[rev-vdW-DF2] TaMoS₄ (C2/m), nanosheet, layer number N = 1: cleavage energy E_cl = 0.41 J m⁻²
[MACE-MPA-0 (machine-learned potential)] Ta₅NbC₃ (P1), Nb_C⁰ (next to 1 Nb and 5 Ta), 36-atom simulation cell, with respect to the elemental phases: energy of formation = 8.39 eV